| Formula | Symmetry | System | Theory | Remark | Result |
|---|---|---|---|---|---|
| Al6TeS2Se3 | - | sheet | HSE06@PBE | doubtful | valence band maximum below the vacuum level 6.25 eV |
| ordered Si₀.₃₇₅Ge₀.₆₂₅ | P4̄3m | under biaxial strain of +0.5% in the (001) plane | GFN1-xTB (tight binding) | - | lowest optical phonon frequency at Γ (imaginary shown as negative) 70.55 cm-1 |
| SnGeSe2 | Pmn21 | - | r2SCAN+rVV10 | - | computed direct band gap 0.940 eV |
| Ga₅N₂As₃ | C2 | under biaxial strain of -2% in the (100) plane | PBEsol | - | a-axis lattice constant 11.34 Å; unit-cell parameter b 5.076 Å; c 7.962 Å; density 5.919 g/cm^3; nearest-neighbor distance averaged over all atoms 2.102 Å; min. N–1NN distance 1.960 Å |
| Ge2Ga2Te5 | P-3m1 | -1.6% biaxial strain in the (0001) plane | rev-vdW-DF2 | - | a-axis lattice constant 4.065 Å; c 16.79 Å; density 6.377 g/cm^3; nearest-neighbor distance averaged over all atoms 2.826 Å; min. Ge–1NN distance 2.889 Å; largest Ge–ligand distance in the first coordination shell 2.962 Å |
| ordered PbZr₀.₅Ti₀.₅O₃ | P4mm | under biaxial strain of +1% in the (001) plane | PET-OMAD-S (machine-learned potential) | - | volume per atom 13.5 Å3/atom |
| ruthenium cobalt nickel silicide (RuCoNiSi₆) | P3m1 | uniaxial strain ∥ [11̄00]: -2% | PBEsol | - | electronic density of states near the Fermi level (within about 0.2 eV) 0.355 states/eV per atom; strain-induced change in total energy 2.762 meV atom⁻¹; uniaxial stress (+ tensile, − compressive) -2.937 GPa |
| mercury zinc oxide (HgZn₂O₃) | P3m1 | - | LDA | doubtful: it includes the strain energy of another functional's geometry | E_f -1.18 eV/atom |
| ordered Cd₀.₅Zn₀.₅Te | P4̄m2 | - | PBE+D4+SOC | without LO-TO splitting | maximum zone-center phonon frequency (no LO-TO splitting) 171 cm-1 |
| rubidium cobalt hafnium fluoride (Rb₂Co₃HfF₁₂) | R3̄m | - | r²SCAN | - | computed band gap on the k-point mesh, which may exceed the true gap (0 if below 0.1 eV) 1.36 eV |
| thorium bismuth nitride (Th₂BiN₂) | I4/mmm | at p = 1 GPa | r²SCAN | - | electronic density of states near the Fermi level (within about 0.2 eV) 0.162 states/eV per atom |
| GeSi₅ | C2/m | - | Tersoff (force field) | - | volume per atom 20.4 Å3/atom |